At the r²SCAN level, the 193Ir Mössbauer effect in Y₅Ir₂Zn [I4/mcm, No. 140] shows a Mössbauer quadrupole splitting of iridium of -2.39 mm/s, a V_zz at the Ir nucleus of -15.4 ×10²¹ V/m² and a η_Q(Ir) of 0.21.
At the r²SCAN level, BaYAuSi3 [Fmmm] shows a V_zz at the Au nucleus of 20.6 ×10²¹ V/m², a η_Q(Au) of 0.16, a magnitude of the Au quadrupole coupling constant of 273 MHz and a position of the highest-frequency peak in the gold NQR spectrum of 137 MHz.
According to HSE06 + SOC, Tl₃SbS₄ [P1̄, No. 2] has a thermoelectric power of the undoped crystal along its lowest-resistivity direction at 900 K of -338 μV/K, a Seebeck coefficient S of the undoped material at 900 K along the axis of second-highest conductivity of -740 μV/K and an intrinsic S at T = 900 K along the principal axis with the smallest σ of -234 μV/K.
According to r2SCAN + SOC, positive charge carriers (holes) in MgS [P6₃mc, No. 186] has a highest power factor normalised by the relaxation time at 300 K of 12 ×10¹⁰ W/(m K² s) and a highest power factor normalised by the relaxation time at 600 K of 34 ×10¹⁰ W/(m K² s).